Simulation summary

Within RPBE on rescaled r²SCAN geometries, the Cu-Cu pair (Cu on Ru's site) in Ru in P63/mmc (96-site supercell, 3.78 Å apart, on lattice sites 3.79 Å apart, sharing 4 host neighbours) (remark: the same calculation in r2SCAN missed its lab check on indium's pairs in Cu and Ag) is found to have a pair binding energy (positive when binding is favorable) of 0.010 eV.
The Al-S complex formed by replacing two Mo atoms with one Al and one S in Mo in No. 229 (108-site supercell, 5.11 Å apart, on lattice sites 5.23 Å apart, sharing no host neighbours) was studied in r²SCAN (remark: this method missed its lab check on indium's pairs in Cu and Ag; may not be converged with the k-mesh), where its pair binding energy (positive when binding is favorable) equals 0.032 eV.
Within r²SCAN+rVV10, one Ga atom on free-standing monolayer 1H-WSe2 with two neighbouring empty Se columns (remark: this method missed its lab check) is found to have a depth of the deepest binding site below the free-atom energy (positive if bound) of 2.70 eV, an ETS − E_free atom for penetration through the sheet of -2.01 eV, an energy relative to bulk Ga at its deepest site of 0.33 eV, an E_f of the penetration transition state (μ_Ga = bulk Ga) of 1.02 eV, a lowest-energy-site energy with respect to an adatom on the pristine monolayer of -1.77 eV and a transition-state energy for passing through the sheet, relative to an adatom on the pristine sheet of -1.08 eV.
one C atom on free-standing monolayer h-BN with a four-atom hole (one N and its three neighbours) was studied in HSE06-D3(BJ) on r²SCAN+rVV10 geometries (remark: barely checked against measurements), where its E(host) + E(free atom) − E(host + atom) at the lowest-energy site equals 10.27 eV and its change in adsorption energy from the pristine sheet to the deepest site, negative if more strongly bound equals -9.26 eV.